rock-salt RaS: calculated and measured properties

### Density
| source | value | notes |
|---|---|---|
| DFT-PBE | 5.89 g/cm³ | calculated |
| DFT-r2SCAN | 5.9 g/cm³ | calculated |
| r2SCAN+rVV10 | 6 g/cm³ | calculated |
| lab | 6.03 g/cm³ | - |

### Lattice constant a
| source | value | notes |
|---|---|---|
| DFT-r2SCAN | 6.622 Å | calculated |
| lab | 6.575 Å | - |